Computed values

hafnon (HfSiO4), (La(Hf) + V(O)) complex, charge 0, spin 1/2, about Cs symmetry, nucleus: La with 7 O at 2.30 to 2.46 Å, part of the defect, 3.57 Å from the atom with the most spin | DD-PBE0 on HSE06 geometries (remark: this charge is never the stable one) | net spin on the atom (in its Voronoi cell) 0.078 electrons
bilayer GaSe-structure Ga2SSe in AbbA CbbC stacking with Se faces meeting at the interface (S-Ga-Ga-Se below, Se-Ga-Ga-S above), atomic planes listed from the bottom, A/B/C for anions and a/b/c for cations | HSE06 on r2SCAN+rVV10 geometries (remark: not checked against measurements) | computed band gap 2.7 eV
surface-hydroxylated m-HfO2(-111) (2.3 OH_t and 2.3 OH_br per nm²), Cl atom (bonded to Si) of intact adsorbed SiCl2, surface coverage 0.76 nm⁻² | PBEsol ΔSCF on r2SCAN+rVV10 geometries (remark: not checked against measurements; at best metastable, as a reacted form is lower) | core-level Cl 2p3/2 binding-energy shift (relative to Cl bonded to Si in gaseous SiCl2) -2.39 eV
rock-salt PbSe (Fm-3m), point defect Ga(Pb), using elemental reference phases for the atomic chemical potentials | HSE06 (remark: not checked against measurements) | formation energy with Fermi level in mid gap 0.54 eV | most stable charge with Fermi level in mid gap 1 e | formation energy with Fermi level at valence band top (charge +1) 0.18 eV | formation energy with Fermi level at valence band top (charge -1) 1.14 eV
argutite (GeO2), point defect Cu(Ge), charge -2, spin 1/2, about C2h symmetry, nucleus: Ge with 6 O at 1.83 to 1.96 Å, 3.38 Å from the atom with the most spin, mean of 2 alike | PBEsol on HSE06 geometries (remark: the isotropic part lacks core polarization) | isotropic ⁷³Ge hyperfine coupling a -1.94 MHz | axial ⁷³Ge hyperfine coupling b (A∥ = a + 2b) -0.25 MHz
wurtzite Al0.86B0.14N(0001) capacitor with shorted MoSi2(110) electrodes, 8 cation planes thick, ordered alloy with zigzag chains of the rarer cation, tetragonal MoSi2 strained to fit the film, abrupt single-domain model | TASK on r2SCAN+rVV10 geometries (remark: the same calculation in r2SCAN+rVV10 missed its lab check; an electrode reconstructed; includes any change in the interface's bonding) | change in the electron barrier on polarization switching (pointing away from the electrode minus toward it) 0.42 eV
gas-phase reaction CoCp(CO)2 + Si(OH)(OSiH3)3 → Co(OH)(CO)2 + Si(OSiH3)3(cyclo[CHCHCHCHCH]), second reactant: a molecular model of a lone silanol; surface modeled: silica | PW6B95-D3(BJ)//ωB97X-D3(BJ) (remark: not checked against measurements) | reaction enthalpy at 298 K 223.2 kJ/mol
Si3H8* → SiH3SiHSiH3* + H* on Si-terminated PtSi(011) (b < a < c) with 15.8 Si nm⁻² preadsorbed, A = 1.58 nm² | rev-vdW-DF2 (remark: not checked against measurements; the surface itself rearranges; the layer rearranges into a lower form than its reference; an adsorbed state may be short-lived; the search may have missed a lower arrangement of the layer) | reaction energy (each species adsorbed separately) -1.37 eV